Computed values

chenite (Pb$_4$Cu(SO$_4$)$_2$(OH)$_6$) was studied in r²SCAN+U, where its formation energy relative to the convex hull equals 0.0 meV per atom, its mass per unit volume equals 5.96 g cm⁻³ and its formation enthalpy with spin-orbit coupling equals -1.344 eV/atom. Experimentally, it has a density of 6.044 g/cm³ (chenite, X-ray density).